Computed values

Within harmonic transition-state theory on optB88-vdW//rev-vdW-DF2, the reaction cyclo[CCH2CH2CHCCH2CH2CH]* → cyclo[CCH2CH2CHCCHCH2CH]* + H* on Ir(111) (remark: the same calculation in rev-vdW-DF2 missed its lab check on barriers) is found to have a log10 of the forward rate constant in s⁻¹ at 200 °C of 9.6, a log10 of the forward rate constant in s⁻¹ at 300 °C of 10.2, a log10 of the forward rate constant in s⁻¹ at 400 °C of 10.7 and a log10 k<sub>b</sub> (s⁻¹ per site, unit coverages) at 300 °C of 6.3.

interstitial O at the Σ7 (321)[-111] symmetric tilt grain boundary in CsCl-type NiAl (1.09 solute atoms per nm²) was studied in RPBE (remark: not checked against measurements), where its segregation energy relative to the equivalent site in bulk NiAl (negative if bound), most stable site equals -1.34 eV.

The etch step (*O)2Si(OH)2 + HCOOH(g) → (*O)Si(OCHO)(OH)2 + *OH (HCOOH breaking the Si-O back bond) on (0001) face of alpha-quartz SiO<sub>2</sub> bearing 9.7 geminal silanols per square nanometer (in-plane cell area of 1.44 nm²) was studied in rev-vdW-DF2//r2SCAN+rVV10 (remark: not checked against measurements), where its energy of adsorption before reaction (negative = favourable) equals -0.57 eV, its energy of the product state with respect to the non-interacting reactants equals 1.20 eV and its reaction energy E<sub>rxn</sub> of product formation at the best site located, referenced to infinitely separated reactants equals 0.27 eV.

The reaction SiH2Cl* → SiH* + HCl(g) (elimination from an adsorbed fragment; the group's Cl leaves with one of its own H atoms) at the two atoms of one dimer (Ge-SiH2Cl and Ge-H) on otherwise H-covered Si(001)-2×1 (2.36 nm² cell) was studied in transition-state theory on rev-vdW-DF2//r2SCAN+rVV10 (remark: not checked against measurements), where its common logarithm of the rate constant in s⁻¹ for going from the path's initial state over the barrier at 400 °C equals -5.8, its common logarithm of the rate constant in s⁻¹ for going from the path's initial state over the barrier at 600 °C equals -1.3, its common logarithm of the rate constant in s⁻¹ for going from the path's initial state over the barrier at 800 °C equals 1.6 and its common logarithm of the rate constant in s⁻¹ for going from the path's initial state over the barrier at 1000 °C equals 3.5.